Simulation summary

At the MACE-MPA-0 (machine-learned potential) level, Ti2AgAu3Ga2 in P4mm shows a G$_{Hill}$ of 22.44 GPa, a VRH Young's modulus of 62.63 GPa, a highest Γ-point phonon frequency of the simulation cell of 195.3 1/cm, a ΔH$_{mix}$ relative to TiAu$_2$Ga (P4/mmm) and TiAg$_2$Ga (P4/mmm) of -9.505 meV per atom, a Poisson's ratio (Voigt–Reuss–Hill average) of 0.395 and a v$_L$ (polycrystal) of 3.379 km s⁻¹.
At the r²SCAN+D3(BJ) level, orthorhombic VNbO$_5$ in Pmn2$_1$, No. 31 shows a volume per atom of 13.0 Å3/atom.
At the PBEsol level, platinum at the iridium position (Pt$_{\mathrm{Ir}}$) in tetragonal Ga$_4$Pd$_3$IrY$_2$ in P-4m2, No. 115 (1 in 4) shows an electronic DOS in a window of about ±0.4 eV centered on the Fermi energy of 0.538 states/eV per atom.
According to vdW-DF3-opt2, a (100)-oriented surface of tetragonal AgNiSrGe in P4/nmm, No. 129 (5.9 Å film) (remark: doubtful: it includes the strain energy of another functional's geometry) has a surface energy per unit area of 0.88 J m-2.